Calculated properties

[MACE-MPA-0 (machine-learned potential)] GaSbSn₂(110) (I4̄2d, #122), film 4.5 angstroms in thickness: surface formation energy = 0.41 J/m²